Crystal & Functional & Result \\
\hline
CCHCHC(C)C adsorbate on Ru(0001) & rev-vdW-DF2 & d(C_ads–Ru_surf), shortest 1.97 Å; r$_{max}$(C–C), adsorbate-internal bonds 1.51 Å; longest C-H bond length in the adsorbate 1.10 Å \\
cyclo[CH$_2$CH$_2$CH$_2$CHCH]/CsCl-type RuSi(110) (Ru/Si termination) & rev-vdW-DF2 & d(C_ads–Ru_surf), shortest 2.34 Å; r$_{max}$(C–C), adsorbate-internal bonds 1.53 Å \\